Task: estimate the r²SCAN with HSE06's shift result for amorphous 55In<sub>2</sub>O<sub>3</sub>–23.3SnO<sub>2</sub>–21.7WO<sub>3</sub> (mol%) (remark: a learned potential made the glass).
Answer: calculated Tauc gap 2.94 eV and refractive index at 633 nm 2.103

Task: estimate the r²SCAN+rVV10 result for amorphous 75.6SiO<sub>2</sub>–7.8Al<sub>2</sub>O<sub>3</sub>–13.3GeO<sub>2</sub>–3.3La<sub>2</sub>O<sub>3</sub> (mol%) (remark: a learned potential made the glass).
Answer: density 2.712 g/cm³, Young's modulus 63.5 GPa, mean coordination of the cations 4.18, mean bond length 1.742 Å and formation energy -2.85 eV/atom